First-principles data

Compound & Symmetry & Functional & Interband ε2 (3 eV) & Interband ε2 (5 eV) \\
\hline
Ti2Pd9Al & P4/mmm & DFT-r2SCAN & 23 & 6.1 \\